Formula  Symmetry  System  Functional  Remark  Result  lab value
Li2BeSi  F-43m  -  SCAN  -  directional harmonic mean hole mass ⟨1/m_h*⟩⁻¹ 0.124 m_0  -
triclinic Na₄Sn₂Se₃STe₂  P1  -  HSE06  doubtful  directional harmonic mean hole mass ⟨1/m_h*⟩⁻¹ 0.689 m_0  -
tetragonal Cu₈Ge  I4/mmm  -  HSE06  -  formation enthalpy -0.01 eV per atom  -
cubic SrMg₅  F4̄3m  -  r2SCAN  -  formation enthalpy -0.01 eV per atom  -
spinel CdAl₂O₄  -  -  HSE06+BSE  -  refractive index n at 589 nm with electron-hole interaction 1.953  -
trigonal Mg₂SiO₄  P3̄m1  -2.4% uniaxial strain along [1-100]  HSE12  -  theoretical E_g 7.26 eV  unstrained Mg2SiO4 (forsterite, Pnma): band gap = 8.4 eV (single crystal)
trigonal Cd₄SSeTe₂  P3m1  -  PBEsol  -  isotropic shear modulus μ (Hill approximation) 14.30 GPa; VRH-averaged elastic modulus E 38.95 GPa; elastic constant C11 66.78 GPa; elastic constant C12 38.84 GPa; elastic constant C13 33.79 GPa; elastic constant C33 75.28 GPa  -
cubic V₂MoCr  Fm3̄m  +0.75% uniaxial strain along [110]  BLYP  -  theoretical E_g 0.00 eV  -
cubic Hf₃Si  Pm3̄m  -  PBEsol  -  electron-phonon resistivity at 300 K 40.4 μΩ-cm  -
KTaN2  I-42d  -  MS-B86bl  -  electron band mass 0.68 m_0  -
tetragonal Rb₂MgSiSe₄  I4̄2m  -  mBJ  -  directional harmonic mean hole mass ⟨1/m_h*⟩⁻¹ 1.786 m_0  -
trigonal Sc₃GaO₆  P3̄m1  -  GW (G0W0 from HSE06)  -  theoretical min. direct gap 4.655 eV  -
trigonal InPbCrF₆  P3  -  r2SCAN+rVV10  -  formation enthalpy -2.65 eV per atom  -
orthorhombic Cs₃NbO₄  Imm2  -  r2SCAN  without LO-TO splitting  highest optical phonon frequency at Γ 827 1/cm  -
Ag4TiS4  I-42m  -  B3LYP+SOC  -  theoretical E_g 2.27 eV  -
Cs2Rb2AuIBr2  Cmmm  -  PBEsol  -  cell volume per atom 45.6 A^3/atom  -
rhombohedral SnBi₂Se₂Te₂  R3m  +0.8% biaxial strain in the (0001) plane  optB86b-vdW  -  strain energy 0.773 meV per atom; ⟨σ_∥⟩ (tension positive) 0.520 GPa  -
tetragonal MgCdGe₂P₄  I4̄  -  HISS  -  theoretical E_g 2.43 eV  -
tetragonal CaAu₃Si  I4mm  -  PET-OMat-S (machine-learned potential)  -  formation enthalpy -0.53 eV per atom  -
orthorhombic NbRu₂  Immm  -  PBEsol  -  S-wave velocity of the polycrystalline material 2.826 km/s; Debye temperature from elastic constants 385.4 K  -
orthorhombic Cs₂MgZnAg₂Se₄  C222  -  N12  -  ε(0) 10.7  -
orthorhombic Ca₂SnSe₂S  Imm2  -  LDA  doubtful  electron band mass 0.16 m_0  -
tetragonal NbCoGa₂  P4/mmm  -3% uniaxial strain along [100]  SCAN+rVV10  -  density of states within about 0.2 eV of the Fermi energy 0.392 states/eV per atom; ⟨v_F⟩ 4.870 10⁵ m/s; near-E_F spin polarization -2.61 %; largest atomic spin magnetic moment 0.832 μB  -
trigonal W₃MoS₃Se₅  P3m1  +2% biaxial strain in the (0001) plane  r2SCAN+D3(BJ)  -  a 3.312 Å; length of lattice vector c 25.44 Å; calculated density 7.823 g cm⁻³; mean distance to the closest neighbouring atom 2.482 Å; shortest Se–X distance (X in the first shell) 2.526 Å; maximum first-shell bond length around selenium 2.538 Å  -